crystal & space group & system & method & remark & substitution energy [eV] \\
\hline
Mg$_3$TiZn$_8$ & P3m1 & Sn-for-Mg substitution (Sn$_{\mathrm{Mg}}$) (next to 4 Mg and 12 Zn), 1 of 9 replaced & optB88-vdW & doubtful: it includes the strain energy of another functional's geometry & 0.60 \\